crystal; symmetry; system; theory; result
Ti3Zr3Ge2Si; P31m; As-on-Ge substitution, site fraction 1/12; DFT-r2SCAN; "cell parameter a 7.036 Å; cell parameter along the c axis 3.761 Å; doped-site bond distance d_avg, averaged over the 9 nearest neighbours 2.807 Å; lattice volume change on a per-atom basis -0.144 %"
Cs2TeCl4I2; I4/mmm; neutral vacancy on the Te sublattice, 36-atom cell, chemical potentials of the pure elements; PET-OMat-S+D3(BJ) (machine-learned potential); formation energy E_f 4.72 eV
ScFe4P2; P42/mnm; Ru substituting for Fe, 1 in 16; r²SCAN+rVV10; "density of states within about 0.4 eV of the Fermi energy 0.587 states/eV per atom; spin polarization near EF -22.48 %; net spin magnetisation per cell 35.92 μ_B; largest local spin magnetic moment μ_spin 2.684 μ_B"
Sn2Au2Sr3; C2/m; -; DFT-PBEsol; lowest q = 0 optical phonon frequency ν_opt (minus sign if imaginary) 51.58 cm⁻¹
AlAg2(010); Cm; 5.8 Å thick film; DFT-PBEsol; E_surf 1.12 J/m^2
K2HOBr; P21/m; (100) surface, 19.0 Å film; DFT-HSE06; "distance between the top and bottom atomic planes of the slab 16.91 Å; minimum distance between any two atoms 0.961 Å"
Al5GaP2As4; P3m1; neutral vacancy on the Al sublattice (site 4 of 5), 48-atom cell, chemical potentials of the pure elements; DFT-PBEsol; formation energy E_f 4.47 eV
ordered VTa0.5Nb0.5O4(001); Immm; 10.0 Å thick film; PET-OMat-S (machine-learned potential); E_surf 0.55 J/m^2